Task: estimate the PBEsol result for PdNiSi2 (Pmc21).
Answer: theoretical density 6.977 g/cm^3, average nearest-neighbor distance ⟨d<sub>NN</sub>⟩ 2.327 Å, a-axis lattice constant 3.347 Å, unit-cell edge length b 5.847 Å, cell parameter along the c axis 5.383 Å and mean Pd-site bond distance (CN = 6) 2.496 Å

Q: What does r2SCAN give for Pb4C3Ge (Amm2) (-3% biaxial strain in the (010) plane)?
A: The volume per atom is 21.2 Å³ per atom.